Computed values

When Zr/Ta(110) (single adatom) is calculated with r2SCAN+rVV10 (remark: this method missed its lab check on barriers), the hopping diffusion barrier in the easiest direction is 0.223 eV.

We ran PBEsol on a single Co adatom on one layer of pseudomorphic Ir on Rh(111) (remark: not checked against measurements; the added element's arrangement is assumed) and found that its hopping diffusion barrier in the easiest direction is 0.259 eV.